BaZn(CO3)F2 (#176), fluorine vacancy defect
functional: r2SCAN with HSE06 band edges
remark: further charges may be stable
full width at half maximum of the emission band at 300 K for hole capture at charge -1: 0.81 eV